First-principles data

## W2Mo8AlNi (P-1)
TM results
DOS within ~0.4 eV of E_F: 0.836 states/eV per atom

## Zr5Ga4 (P6_3/mcm), Pb substitutional on Ga (8-fold site), 1/16 substitution
HSE06 results
DOS within ~0.4 eV of E_F: 0.718 states/eV per atom

## HfTiWGe6 (P2), neutral vacant Hf site, calculated in a cell of 36 atoms
PBEsol results
DOS within ~0.4 eV of E_F: 0.365 states/eV per atom

## YCu3Al2 (Cmmm), Lu substitutional on Y, 1/6 substitution
N12 results
DOS within ~0.4 eV of E_F: 0.396 states/eV per atom

## CaTi2O4 (Cmcm), Sc substitutional on Ca, 1/6 substitution
r²SCAN+D3(BJ)-ATM results
DOS within ~0.4 eV of E_F: 0.444 states/eV per atom

## RhPt8Al2 (C2/m)
HSE06 results
DOS within ~0.4 eV of E_F: 0.562 states/eV per atom

## MnPd14Au (P4/mmm), neutral Au-on-Pd antisite (site 3 of 5), 32-atom cell
HSE06 results
DOS within ~0.4 eV of E_F: 0.545 states/eV per atom
degree of spin polarisation around E_F: -58.31 %
net magnetic moment of the simulation cell (spin only): 18.34 μB
maximum local spin moment: 4.470 μB

## IrCo2Cu2Al5 (C2/m), Si substitutional on Al (next to 3 Al, 3 Co, 3 Cu and 2 Ir), 1/15 substitution
r2SCAN results
DOS within ~0.4 eV of E_F: 0.419 states/eV per atom

## LaFeAl4 (Pmma), Pb substitutional on Al (next to 6 Al, 2 Fe and 4 La), 1/16 substitution
HISS results
DOS within ~0.4 eV of E_F: 0.295 states/eV per atom

## ordered Sn0.25Si0.75 (P3m1), Ge substitutional on Sn (site 2 of 2), 1/8 substitution
HSE06 results
DOS within ~0.4 eV of E_F: 0.034 states/eV per atom

## Cu4In3Sn (Pmm2), neutral In on the Sn site, calculated in a cell of 32 atoms
HSE06 results
DOS within ~0.4 eV of E_F: 0.265 states/eV per atom

## La3Ga3Al8 (Immm)
r2SCAN results
DOS within ~0.4 eV of E_F: 0.323 states/eV per atom